Simulation summary

DFT (r2SCAN) predicts that the (100) surface of Mo4ReSi3 (I4/mcm) has a workfunction of 4.00 eV. DFT (r2SCAN) predicts that K2SbAsS4 (Pc) has an incompressibility of 15 GPa.